Q: What does r2SCAN give for Ta<sub>6</sub>Mn<sub>4</sub>CoPd in I4/mmm?
A: The magnetic moment is 0.2 Bohr magnetons per atom.